DFT results

Formula	System	Functional	Remark	Radial distance r from the vacancy site to each of the 4 nearest Al atoms [Å]
B3 aluminum monophosphide	P vacancy, charge state +1	DFT (PBEsol)	a lower structure may have been missed; this charge state may not be the stable one	2.31